Simulation summary

We ran MACE-MPA-0 (machine-learned potential) on Co₈Nb₅Ta₃ (Cm, no. 8) and found that its S-wave velocity of the polycrystalline material is 2.293 km s⁻¹ and its θD from elastic constants is 317.1 K.
When Al₉PdAg₅ (R3, no. 146) is calculated with PET-MAD-S 1.6 (machine-learned potential), the S-wave velocity of the polycrystalline material is 2.573 km s⁻¹ and the θD from elastic constants is 331.4 K.
When InSc₂Y₃N₆ (Pmm2, no. 25) is calculated with SevenNet-l3i5 (machine-learned potential), the S-wave velocity of the polycrystalline material is 4.165 km s⁻¹ and the θD from elastic constants is 578.3 K.
When Ir₄P₅N₃ (P1, no. 1) is calculated with SevenNet-l3i5 (machine-learned potential), the S-wave velocity of the polycrystalline material is 2.270 km s⁻¹ and the θD from elastic constants is 320.2 K.
When Ti4Pt2Si3Ge (Amm2) is calculated with PET-MAD-S 1.6 (machine-learned potential), the S-wave velocity of the polycrystalline material is 3.273 km s⁻¹ and the θD from elastic constants is 438.8 K.
We ran PET-OMat-S (machine-learned potential) on GaInAg₂Mg₄S₈ (Amm2, no. 38) and found that its S-wave velocity of the polycrystalline material is 2.343 km s⁻¹ and its θD from elastic constants is 274.4 K.
When MgCdRh8Zn4Ge2 (I4/mmm) is calculated with PET-OMat-S (machine-learned potential), the S-wave velocity of the polycrystalline material is 2.750 km s⁻¹ and the θD from elastic constants is 376.1 K.
We ran MACE-MPA-0 (machine-learned potential) on Pt₄Co₂Cu₂Fe (Cm, no. 8) and found that its S-wave velocity of the polycrystalline material is 2.259 km s⁻¹ and its θD from elastic constants is 316.3 K.